First-principles data

ScZrBi, film with its surfaces parallel to the (001) planes, about 8 Å thick (on the ordered crystal's own axes), with Li for the outermost Sc; HSE; electronic DOS in a window of about ±0.2 eV centered on the Fermi energy 0.686 states/eV per atom
CaAu2AgAl2(11-20) in P-3m1, 4.4 Å film; HSE; calculated Eg 0.00 eV
Cs6AgAu3I2 in C2; PBE0 (remark: doubtful: it includes the strain energy of another functional's geometry); mixing energy relative to Cs3Au2I and Cs3Ag2I in the C2/c structure 0.742 meV/atom
MgRh6SiAs3 in P-6m2, Cd substituting for Mg, 16.7% Cd; r2SCAN-L; electronic DOS in a window of about ±0.4 eV centered on the Fermi energy 0.466 states/eV per atom
InAlSb2 in P-4m2; PET-OMAD-S (machine-learned potential); V/N 31.7 Å³ per atom
Ba2MgAg2 in P4/mbm, Mg-site Li, 1 in 6; r²SCAN; electronic DOS in a window of about ±0.4 eV centered on the Fermi energy 0.674 states/eV per atom
cubic Laves phase PuIr2, Pu-site Y, 1 in 8; HSE; electronic DOS in a window of about ±0.4 eV centered on the Fermi energy 0.570 states/eV per atom; spin polarisation in the vicinity of the Fermi level 27.66 %; total magnetic moment per cell 34.75 Bohr magnetons; largest on-site spin moment 4.849 Bohr magnetons
MgGa5O8 in F-43m; SevenNet-0 (machine-learned potential); V/N 11.0 Å³ per atom
Ta2Mo3 in P4/mmm; optB88-vdW (remark: doubtful: it includes the strain energy of another functional's geometry); enthalpy of formation -0.18 eV atom⁻¹
Ti2MoAl in P4/mmm, neutral missing Ti atom, 32-atom cell, from the pure elements; r²SCAN; defect formation enthalpy ΔHf 3.68 eV
YIrInGa4 in P4/mmm; r²SCAN; unit cell dimension a 4.406 angstrom; lattice parameter c 6.845 angstrom
CaLa4Ag5 in P4/mmm; GGA-PBEsol; V/N 26.0 Å³ per atom